ZnIn₂SiAs₄ (I4̄2m, no. 121) was studied in HSE06 hybrid DFT, where its theoretical band gap equals 1.11 eV.

Within HSE06 hybrid DFT, TiSi₂O₆ (C2, no. 5) is found to have a theoretical band gap of 6.13 eV.

Within DD-r²SCANH with spin-orbit coupling, CdBeSe₂ (I4̄2d, no. 122) is found to have a theoretical band gap of 3.12 eV.

Ca₂OBr₂ (Ibam, no. 72) was studied in HSE06 hybrid DFT, where its theoretical band gap equals 5.19 eV.

Within an optimally tuned hybrid, BONH₂ (Pna2₁, no. 33) is found to have a theoretical band gap of 8.83 eV.

Within DD-r²SCANH with spin-orbit coupling, Cs₄GaAlBi₄ (Pnma, no. 62) is found to have a theoretical band gap of 1.47 eV.

Within HSE06 hybrid DFT, Ag₂ZnGeTe₄ (Pc, no. 7) is found to have a theoretical band gap of 0.96 eV.

Within HSE06 hybrid DFT, Hg2SiSe4 (I-4) is found to have a theoretical band gap of 1.66 eV.